Calculated properties

Compound; Symmetry; Method; Elastic shear modulus [GPa]; Young modulus [GPa]
CsBa11La4Au24Zn8; P6/mmm; r2SCAN; 16; 43
GeBi4Br2; R-3m; r²SCAN+D4; 16; 40
HfOSe; P213; r2SCAN; 61; 161
Y2Hf3N6; C2/m; r2SCAN; 124; 305
alpha-strontium orthophosphate; R-3m; r2SCAN; 49; 126
Ca2CuAsTe; P63/mmc; r²SCAN+rVV10; 40; 98
Sr3La5Mn4Ta4O24; P1; r2SCAN; 63; 166
InAlSiS4; I222; PBEsol; 14; 35
BaC6; P63/mmc; r2SCAN; 95; 235
LiSr4B3N6; Im-3m; r2SCAN; 43; 109
NiPt3Si4; P21/m; r2SCAN; 84; 220
CsSc2OTe2; P4/mmm; PBEsol; 28; 68